Computed values

[harmonic transition-state theory on rev-vdW-DF2] reaction Mo((CH3)3CN)2Cl2* → Mo((CH3)3CN)Cl2* + (CH3)3CN* on Mo(110) precovered with 9.1 CO per nm², 1.75 nm² cell (remark: this method missed its lab check on clean surfaces' barriers; the barrier may be far too high, as the path may not begin at the reactant's lowest pose; the surface itself rearranges; the layer rearranges into a higher form than its reference, and a lower one may exist; any barrier to entering the layer is left out; only an estimate, as no saddle converged; may be too fast, as any rise to the separated fragments isn't counted): log10 of the unblocked reaction probability per gas-surface encounter at 300 °C (no blocking by the layer) = -1.0
[harmonic transition-state theory on rev-vdW-DF2] loss of one F atom from adsorbed RhF₆ to the Rh(111) surface, leaving RhF₅* and F*, at a C₂H₅ precoverage of 5.0 per nm², 1.01 nm² cell (remark: this method missed its lab check on clean surfaces' barriers; any barrier to entering the layer is left out; may be too fast, as any rise to the separated fragments isn't counted): log10 of the unblocked reaction probability per gas-surface encounter at 300 °C (no blocking by the layer) = 0.0